Computed values

formula  case  method  remark  maximum energy along the proposed reaction path, relative to the adsorbed reactant [eV]
the reaction SiH(CH3)2* → Si(CH3)2* + H* on Pt(111)  -  RPBE//rev-vdW-DF2  no saddle was found on the path; the top lies below the separated reactants or products  -0.01
reaction Mo(CH2CHCH2)Cp(CO)2* → MoCp(CO)2* + CH2CHCH2* on Mo(110) precovered with 9.1 NH per nm²  A = 1.75 nm²  RPBE//rev-vdW-DF2  the layer has a lower arrangement that the search missed; the layer rearranges into a higher form than its reference, and a lower one may exist; the barrier may be far too high, as the top wasn't joined to the reactant; no saddle, as the path falls straight to the products; the reactant is unbound in this method, so this means little  0.41
the reaction Si2H6* → SiH3SiH2* + H* on Rh(111) precovered with 1.3 hfac per nm²  1.57 nm² cell, hfac: hexafluoroacetylacetonate  rev-vdW-DF2  this method missed its lab check on clean surfaces' barriers; it may split as it lands; no saddle was found on the path; further bonds break past the saddle  0.02